First-principles data

1. orthorhombic KCuZrTe<sub>3</sub> (Pnma): r2SCAN volumetric mass density 5.32 g/cc, E<sub>hull</sub> (compound itself excluded from the hull) -36 meV atom⁻¹, E<sub>coh</sub> per atom 3.83 eV per atom
2. chalcopyrite AgGaSe2 (I-42d): HSE06 minimum vertical separation between the two lowest conduction bands near the CBM (HSE06, up to 5 eV) 1.77 eV